## molybdenum triselenide (P21/m, #11)
r2SCAN+rVV10 results
formation energy per atom: -0.31 eV atom⁻¹

## BePtTh (P4/nmm, #129)
r²SCAN results
formation energy per atom: -0.78 eV atom⁻¹

## FHLi4Pd2 (P-3m1, #164)
r²SCAN results
formation energy per atom: -1.07 eV atom⁻¹

## AlHSiSr (P3m1, #156)
r2SCAN+rVV10 results
formation energy per atom: -0.54 eV atom⁻¹

## O2RbSb (C2/c, #15)
r²SCAN results
formation energy per atom: -1.63 eV atom⁻¹

## sodium indate (R-3m, #166)
r²SCAN results
formation energy per atom: -1.88 eV atom⁻¹

## C3O3Rb2 (P-62m, #189)
r²SCAN results
formation energy per atom: -0.99 eV atom⁻¹

## Bi2Mn2Sr (P-3m1, #164)
r²SCAN results
formation energy per atom: -0.47 eV atom⁻¹

## K2PtSe2 (Immm, #71)
r2SCAN+rVV10 results
formation energy per atom: -1.06 eV atom⁻¹

## iron(III) antimonate (Cmmm, #65)
r²SCAN results
formation energy per atom: -1.60 eV atom⁻¹

## silver hydrogen fluoride (P4/mmm, #123)
r2SCAN+D4 results
formation energy per atom: -1.42 eV atom⁻¹

## Zr4PdCd (P4/mmm)
r²SCAN results
formation energy per atom: -0.31 eV atom⁻¹